## hexagonal Ti2AlC [P6_3/mmc, hexagonal], interstitial B, most favorable site, B 3-fold coordinated to Al, μ_B referenced to B2H6 consumed and H2 formed
PBEsol on rescaled r²SCAN geometries results
remark: not checked against measurements
solution energy (without zero-point energy): 0.34 eV
solution energy (with zero-point energy from r2SCAN): -0.02 eV

## tetragonal copper dialuminide [I4/mcm, tetragonal], Pt at the Cu position, chemical-potential range limited by precipitation of the pure elements or by vacancies forming spontaneously, without other compounds as competing phases
RPBE on r²SCAN geometries results
remark: not checked against measurements
solution energy (Cu-rich, Pt from bulk Pt): -1.70 eV
solution energy (Al-rich, Pt from bulk Pt): -2.15 eV

## one Ir atom dissolved in the fluorosilicate dielectric (SiOF) with 7% F, net charge 0, mean of per-cell minimum-energy sites
HSE06 on r²SCAN geometries results
remark: not checked against measurements; the glass is a bond-switching model
solution energy (against a free Ir atom): -1.52 eV

## an extra Pb atom in porous organosilicate glass (SiCOH) with two methyl groups to three Si, charge 0, mean over cells' lowest sites
DD-PBE0 on r²SCAN geometries results
remark: not checked against measurements; the glass is a bond-switching model
solution energy (against a free Pb atom): -0.13 eV

## glassy SiO2, one CO2 molecule, lowest-energy interstitial site of one cell, centre 2.8 Å from the nearest pristine host atom, shortest contact with the host C···O 2.84 Å
rev-vdW-DF2 on r²SCAN+rVV10 geometries results
remark: not checked against measurements; a learned potential made the glass
solution energy (from the free gas, negative if bound): -0.37 eV

## borophosphosilicate glass with three B and two P to 14 Si (modelled as Si28B6P4O75), one H2 molecule, at one cell's lowest site, centred 2.86 Å from the nearest atom of the undisturbed glass, closest contact H to B 2.84 Å
r²SCAN+rVV10 results
remark: not checked against measurements; the glass is a bond-switching model
solution energy (from the free gas, negative if bound): -0.13 eV
zero-point correction to the solution energy: 0.06 eV

## glassy Si4O5N2, one CH4 molecule, lowest-energy interstitial site of one cell, centre 3.24 Å from the nearest pristine host atom, shortest contact with the host H···O 2.46 Å
PBE0-D3(BJ) on r²SCAN+rVV10 geometries results
remark: not checked against measurements; a learned potential made the glass
solution energy (from the free gas, negative if bound): -0.32 eV

## an extra Co atom in amorphous HfO2, charge -1, Fermi level at mid-gap, mean over cells' lowest sites
r²SCAN+rVV10 on r²SCAN geometries results
remark: not checked against measurements; a learned potential made the glass; the glass settled further in some cells
solution energy (against bulk Co): 3.27 eV
solution energy (against a free Co atom): -1.62 eV

## porous methylated silica glass (SiCOH) containing two CH3 groups per three Si (modeled by Si27C18O45H54), one Ne atom, lowest-energy interstitial site of one cell, centre 2.46 Å from the nearest pristine host atom, shortest contact with the host Ne···H 2.54 Å
PBE0-D3(BJ) on r²SCAN+rVV10 geometries results
remark: not checked against measurements; the glass is a bond-switching model
solution energy (from the free gas, negative if bound): -0.07 eV

## tetragonal titanium trialuminide [I4/mmm, tetragonal], Mn at the Ti position
optB86b-vdW on r²SCAN geometries results
remark: not checked against measurements
solution energy (against bulk Mn and bulk Ti): 1.11 eV

## orthorhombic titanium disilicide [Fddd, orthorhombic], Nb at the Si position
r2SCAN results
remark: not checked against measurements
solution energy (against bulk Nb and bulk Si): 1.43 eV

## a-Si:H supercell of composition H12Si108 (hydrogen atomic fraction 10%), one HF molecule, site of lowest insertion energy in one supercell, nearest atom of the unperturbed glass 2.22 Å from its center, tightest contact H–H 1.47 Å
rev-vdW-DF2 on r²SCAN+rVV10 geometries results
remark: not checked against measurements; a learned potential made the glass; for the intact gas, which may also react with the glass
solution energy (from the free gas, negative if bound): -0.27 eV

## Ir [Fm-3m], Br trapped at a vacancy, Br next to 12 Ir, including the vacancy's formation, Br taken from Br2 gas
PBEsol on rescaled r²SCAN geometries results
remark: not checked against measurements
solution energy (without zero-point energy): 4.27 eV
solution energy (with zero-point energy from r2SCAN): 4.27 eV

## amorphous SiO2 (OH/Si = 1/6, modeled as Si36O75H6), one CO molecule, lowest-energy interstitial site of one cell, centre 3.06 Å from the nearest pristine host atom, shortest contact with the host C···H 2.16 Å
PBE0-D3(BJ) on r²SCAN+rVV10 geometries results
remark: not checked against measurements; the glass is a bond-switching model
solution energy (from the free gas, negative if bound): -0.31 eV

## hexagonal vanadium aluminum carbide [P6_3/mmc, hexagonal], hydrogen trapped by the carbon vacancy, H neighboring 6 V, incl. C vacancy formation, μ_H from H2(g), μ_C from pure C
r2SCAN results
remark: not checked against measurements
solution energy (without zero-point energy): 1.76 eV
solution energy (with zero-point energy): 1.80 eV

## cubic titanium nitride [Fm-3m, cubic], sulfur trapped by the titanium vacancy, S neighboring 2 N, incl. Ti vacancy formation, μ_S from S2(g), μ_Ti from pure Ti
r2SCAN results
remark: not checked against measurements
solution energy (without zero-point energy): 7.68 eV
solution energy (with zero-point energy): 7.73 eV